| compound | symmetry | case | method | remark | result |
|---|---|---|---|---|---|
| InGaZnO4 (amorphous, bare surface) | - | surface Ga atom (bonded to 4 O; 2.5 Å below the surface's top heavy atom) | r2SCAN+rVV10 | one small patch, and a learned potential made the glass | shortest bond length Ga-O 1.77 Å; longest bond length Ga-O 1.90 Å |
| β-Si3N4(0001) with 6.0 NH2 and 6.0 NH per nm² | - | band of the symmetric N-H stretch of weakly hydrogen-bonded NH2 bonded to Si (2 modes per cell) at the reacting site before the step N-H* + SiMe3Cl → N-SiMe3* + HCl, 1.5 nm² cell | GGA-PBEsol | not checked against measurements; rough, from few k-points | infrared intensity (per cell, summed over both in-plane directions) 510 km/mol |
| wurtzite ZnO | P63mc | Cd on Zn's site, neutral, 1e20 defects/cm³ | PBEsol (partly with r2SCAN force constants) + T-matrix and Boltzmann transport | the same calculation in r2SCAN missed its lab check | mean phonon-defect scattering rate from the force-constant change alone (1.5 THz) 1.4 ns⁻¹; mean phonon-defect scattering rate from the force-constant change alone (2 THz) 8.0 ns⁻¹; mean phonon-defect scattering rate from the force-constant change alone (3 THz) 25 ns⁻¹; mean phonon-defect scattering rate from the force-constant change alone (4 THz) 14 ns⁻¹ |
| bare Cu(111) slab | - | reaction Hf(NMe2)4 → C8H23HfN4* + H* (by C-H scission; Hf(NMe2)4 = tetrakis(dimethylamido)hafnium) at a full inhibitor layer of 3-hexyne (bound by hexyne → C6H9* + ½ H2; 2.7 per nm²), in-plane cell area 1.48 nm², pressure of the gas 10 Pa | transition-state theory on optB88-vdW//r2SCAN+rVV10 | not checked against measurements; an unconfirmed saddle; the inhibitors move aside, over an unknown barrier; with estimated vibrations | Arrhenius activation energy of the reaction from the adsorbed state (250 °C) 1.50 eV; log10 of the rate constant of the reaction from the adsorbed state in s⁻¹ (250 °C) -4.6; log10 of the reaction probability per collision (250 °C) -16.7 |
| α-Al2O3 | - | Bi on Al's site | DD-RSH-CAM | - | distance from the Bi atom to its nearest neighbour, O (charge -1) 2.12 Å; displacement of the Bi atom from the lattice site (charge -1) 0.59 Å; distance from the Bi atom to its nearest neighbour, O (charge -2) 2.12 Å; displacement of the Bi atom from the lattice site (charge -2) 0.73 Å; distance from the Bi atom to its nearest neighbour, O (charge -4) 2.15 Å; displacement of the Bi atom from the lattice site (charge -4) 0.88 Å |
| an isolated pair of neutral Tc atoms | - | lowest electronic state found, relative to the separate atoms | scalar-relativistic r2SCAN | not checked against measurements; r2SCAN's free Tc atom has a configuration that isn't the lowest in CCSD(T) | interaction energy (1 Å apart) 178.1 eV; interaction energy (1.1 Å apart) 104.8 eV; interaction energy (1.2 Å apart) 60.70 eV; interaction energy (1.3 Å apart) 33.82 eV; interaction energy (1.4 Å apart) 17.42 eV; interaction energy (1.5 Å apart) 7.580 eV |
| α-cristobalite SiO2(101) with 4.9 single silanols per nm² | - | O atom (in C6H18N3O3Sn; bonded to O and C; accepting an H bond from O) of the adsorbed product of the step O-Sn(NMe2)3* + O3 → O-Sn(NMe2)2(NMeCH2-OOOH)* (earlier: Sn(NMe2)4 binds at O-H and loses NMe2 as HNMe2), coverage 0.61 per nm² | r2SCAN on r2SCAN+rVV10 geometries | the product may have lower forms; less sure, as electrons probably drifted into a level that the hole pulls down | Bader charge of O (with the core hole, counting its charge) -0.33 e; adsorbate's gain of Bader electrons with the core hole (which overstates the charge transfer) 0.09 |
| amorphous In-Ga-Zn oxide (In:Ga:Zn = 10:1:1) | - | In atom (bonded to 5 O; to 6 O without the defect; 2.61 Å from the defect) at interstitial H (charge +1; as a hydroxyl; nearest metals In at 2.5 Å, In at 2.6 Å, In at 2.6 Å, In at 2.9 Å and In at 3.1 Å) | r²SCAN | such values missed their lab check, which had only other elements; a learned potential made the glass | quadrupole coupling C_Q of ¹¹⁵In 149 MHz; field-gradient asymmetry η 0.87 |
| an adlayer of C6H6 on Mo(110) | - | 1.75 nm² cell | rev-vdW-DF2 | at best metastable in rev-vdW-DF2; a forced packing, past saturation | work function (3.4 per nm²) 3.41 eV; mean Bader charge per adsorbate (3.4 per nm²) -0.95 e |
| gas-phase ion-pair formation e⁻ + ZnEt(iPr) → Zn(iPr)⁺ + C2H5⁻ + e⁻ | - | - | B2GP-PLYP-D3(BJ)//ωB97X-D3(BJ) | not checked against measurements | thermochemical threshold energy at 0 K 9.69 eV |
| otherwise H-covered Si(001)-2×1 | - | reaction SiH3* → SiH* + H2(g) (elimination from an adsorbed fragment; the group's H leaves with one of its own H atoms) at the two atoms of one dimer (Si-SiH3 and Si-H), 2.36 nm² cell | r2SCAN+rVV10 | not checked against measurements | activation barrier 2.15 eV; reverse barrier (from the adsorbed products) 0.12 eV; overall barrier (largest rise from any state to a later one, desorption included) 2.15 eV |
| I-precovered Ru(0001) (5.9 × 10¹⁴ I cm⁻²): H2* → 2 H* | - | supercell area of 1.02 nm² | rev-vdW-DF2 | this method missed its lab check on clean surfaces' barriers | activation barrier from the adsorbed reactant 0.08 eV; reverse activation barrier from the separately adsorbed products 0.31 eV; energy of the transition state relative to the gas-phase reactant -0.42 eV; energy of the transition state less that on the clean surface, both relative to the gas 0.07 eV |